First-principles data

Ti substituting for Cu at the (112)[1-10] symmetric tilt grain boundary in θ-CuAl2, substituting on the most compressed Cu site, one solute atom per 0.83 nm² | r²SCAN (remark: not checked against measurements; the solute relaxes over 1 Å off that site) | segregation energy from a substitutional site in bulk CuAl2 (negative if bound) -0.06 eV